Crystal  Symmetry  System  Functional  Remark  E_surf [J m-2]
Bi3LuO6  R-3, no. 148  (10-10) slab  DFT-r2SCAN  perhaps lowered by a distortion  0.39
MgCuAgSiTe4  I-4, no. 82  (103) slab  r2SCAN+rVV10  -  0.48
Mo3Si4  I4/mmm  (001) surface  DFT-r2SCAN  -  2.36
SrSc2O2  I4/mmm  (001) surface  DFT-PBEsol  -  0.67
SnIn2ZnSb4  I-42m, no. 121  (103) slab  r2SCAN+rVV10  -  0.67
SnSi2O6  C2/c  (11-1) surface  DFT-r2SCAN  -  1.13
AlMg2AgS4  I-42m, no. 121  (102) slab  r2SCAN+rVV10  -  0.77
Pd5Te2  C2/m, no. 12  (010) slab  DFT-r2SCAN  -  0.63
GaBe2CuTe4  I-42m, no. 121  (102) slab  DFT-r2SCAN  -  0.41
α-AlCaF5  -  (11-2) slab  r2SCAN+rVV10  -  0.60
CaCu4P3  P4/mmm  (113) surface  DFT-r2SCAN  -  0.85
Zr3SiC  Cmcm  (001) surface  DFT-r2SCAN  -  2.18